DFT results

formula, symmetry, case, theory, "distance from the P atom to its nearest neighbour, As (charge +1) [Å]", "distance from the P atom to its nearest neighbour, Se (charge 0) [Å]", "distance from the P atom to its nearest neighbour, Se (charge -1) [Å]"
GeAsSe, Pnna, interstitial P, r²SCAN+rVV10, 2.35, 2.25, 2.23